Simulation summary

crystal	symmetry	system	method	surface energy [J m⁻²]
Si₃C (11-20)	R3m	13.2 Å film	GGA-PBEsol	0.87